First-principles data

- NbCoB [Pnma, no. 62]: r2SCAN (remark: the magnetic order is undecided) magnetic moment 0.12 μ_B/atom
- Ti4Ta5Zn4Sn6Ge2 [P4/mbm, no. 127]: r2SCAN (remark: the magnetic order is undecided) maximum on-site magnetic moment 0.45 μ_B, saturation magnetisation μ_0M_s 0.02 T, spin polarization ratio at the Fermi energy (absolute value) 3 %, energy gain of the FM state over the most stable alternative spin configuration 2.5 meV per magnetic atom